When an oxygen divacancy (VO–VO) in bixbyite In2O3 (lowest-energy structure taken separately for each charge) is calculated with DD-r2SCAN (remark: the pair may not be bound; its two charges lie on unlike sites or axes; not checked against measurements), the trap level E_t − E_v (4+/2+) is 1.92 eV, the pressure coefficient of the (+4/+2) transition level relative to the valence band maximum is -24 meV/GPa and the linear pressure coefficient of E_CBM − ε(+4/+2) is 60 meV/GPa.
When an extra Ru atom in hydrogenated amorphous silicon carbonitride (SiCN:H) with 21% H (mean over cells' lowest sites) is calculated with PBEsol on r2SCAN geometries (remark: not checked against measurements; the glass is a bond-switching model; the guest binds to a flaw of the glass in some cells; this method may prefer other sites; inside a band), the trap level E_t − E_v (1+/0) is -0.04 eV.
We ran DD-RSH-CAM on Pd at the Si position (PdSi) in α-Si3N4 (at the 6c position, 4 × N at ⟨d⟩ = 1.74 Å) (remark: less sure for a partly filled d or f shell) and found that its trap level E_t − E_v (1+/0) is 1.14 eV, its trap depth E_c − E_t (1+/0) is 6.11 eV, its trap level E_t − E_v (0/1-) is 2.34 eV, its trap depth E_c − E_t (0/1-) is 4.91 eV, its trap level E_t − E_v (1-/2-) is 3.60 eV and its trap depth E_c − E_t (1-/2-) is 3.65 eV.
We ran r2SCAN with HSE06 band edges on W at the Li position (WLi) in rhombohedral LiNbO3 [R3c] (remark: spin-orbit coupling matters here, and is left out; less sure for a partly filled d or f shell; the host's gap is unsure) and found that its trap level E_t − E_v (1+/1-) is 3.99 eV and its trap depth E_c − E_t (1+/1-) is 1.04 eV.
When interstitial O in amorphous In-Ga-O with an In/Ga atomic ratio of 1/2 (mean across sites) is calculated with hybrid DFT (HSE06) (remark: a learned potential made the glass; not checked against measurements, and a related check on crystals missed), the trap level E_t − E_v (0/2-) is 1.66 eV.
We ran r2SCAN+rVV10 on free-standing 2H-MoSe2 monolayer with Pd at the Mo site (remark: such values missed their lab check) and found that its trap level E_t − E_v (1+/0) is 0.24 eV, its trap depth E_c − E_t (1+/0) is 1.33 eV, its absolute (+1/0) transition level (vacuum level = 0) is -5.34 eV, its trap level E_t − E_v (0/1-) is 1.15 eV, its trap depth E_c − E_t (0/1-) is 0.42 eV and its absolute (0/-1) transition level (vacuum level = 0) is -4.43 eV.
When interstitial Ag (Ag_i) in cassiterite (SnO2) is calculated with G₀W₀@r2SCAN + r2SCAN relaxation energies (remark: a lower state may be missing; less sure for a partly filled d or f shell; an unsure finite-size correction; the host's gap may be too narrow; not converged with the cell's size; not checked against measurements), the trap level E_t − E_v (3+/2+) is 0.42 eV.
We ran hybrid DFT (HSE06) on Al-for-In substitution in a freestanding monolayer of InSe (remark: the defect holds the carrier little better than the perfect sheet does; such values missed their lab check) and found that its trap level E_t − E_v (2+/1+) is -0.43 eV, its trap depth E_c − E_t (2+/1+) is 2.70 eV, its absolute (+2/+1) transition level (vacuum level = 0) is -6.86 eV, its trap level E_t − E_v (1+/0) is -0.16 eV, its trap depth E_c − E_t (1+/0) is 2.43 eV and its absolute (+1/0) transition level (vacuum level = 0) is -6.60 eV.
We ran G₀W₀@r2SCAN + r2SCAN+rVV10 relaxation energies on Ag at the W position (AgW) in 2H-WSe2 (remark: less sure for a partly filled d or f shell; a lower state may be missing; not converged with the cell's size; not checked against measurements) and found that its trap level E_t − E_v (0/1-) is 0.73 eV and its trap level E_t − E_v (1-/2-) is 1.13 eV.
We ran hybrid DFT (HSE06) on K at the Si position (KSi) in sinoite (Si2ON2) (remark: the host's gap may be too narrow) and found that its trap level E_t − E_v (2-/3-) is 3.54 eV and its trap depth E_c − E_t (2-/3-) is 3.05 eV.
When the vacancy–F complex (VO–FO) in cubic Sc2O3 [Ia-3] (lowest-energy structure taken separately for each charge) is calculated with DD-r2SCAN (remark: its two charges lie on unlike sites or axes; not checked against measurements), the trap level E_t − E_v (1+/0) is 5.63 eV, the pressure coefficient of the (+1/0) transition level relative to the valence band maximum is 9 meV/GPa and the linear pressure coefficient of E_CBM − ε(+1/0) is -1 meV/GPa.
We ran hybrid DFT (HSE06) on Ni at the B position (NiB) in zinc-blende BAs (remark: less sure for a partly filled d or f shell; a charge may not be stable; this method missed its lab check) and found that its trap level E_t − E_v (1-/2-) is 1.75 eV and its trap depth E_c − E_t (1-/2-) is 0.08 eV.
We ran DD-RSH-CAM on Be on C's site in 3C-SiC [F-43m] (remark: a charge may not be stable) and found that its trap level E_t − E_v (4+/3+) is 0.95 eV, its trap depth E_c − E_t (4+/3+) is 1.50 eV, its trap level E_t − E_v (3+/2+) is 1.01 eV, its trap depth E_c − E_t (3+/2+) is 1.43 eV, its trap level E_t − E_v (2+/1+) is 1.36 eV and its trap depth E_c − E_t (2+/1+) is 1.08 eV.
When O atom adsorbed on the surface of a freestanding 1T-HfS2 monolayer is calculated with r2SCAN+rVV10 (remark: the same atoms are lower as another defect; one charge is never the lowest in HSE06 (negative U); such values missed their lab check), the trap level E_t − E_v (2+/1+) is -0.28 eV, the trap depth E_c − E_t (2+/1+) is 1.90 eV and the absolute (+2/+1) transition level (vacuum level = 0) is -6.99 eV.
When Ag at the Sn position (AgSn) in α-SnO [P4/nmm] is calculated with r2SCAN+rVV10 with HSE06 band edges + a hydrogenic model with r2SCAN's band mass (remark: an unsure finite-size correction; less sure for a partly filled d or f shell; this method missed its lab check), the trap level E_t − E_v (0/1-) is 0.11 eV and the trap depth E_c − E_t (0/1-) is 0.16 eV.
When intralayer S_i in freestanding 1L-WS2 (2H, biaxial strain ε = −2%) is calculated with r2SCAN+rVV10 + spin-orbit coupling (remark: the same atoms are lower as another defect; such values missed their lab check), the trap level E_t − E_v (2+/1+) is -0.65 eV, the trap depth E_c − E_t (2+/1+) is 2.41 eV, the absolute (+2/+1) transition level (vacuum level = 0) is -6.30 eV, the trap level E_t − E_v (1+/0) is 0.20 eV, the trap depth E_c − E_t (1+/0) is 1.56 eV and the absolute (+1/0) transition level (vacuum level = 0) is -5.45 eV.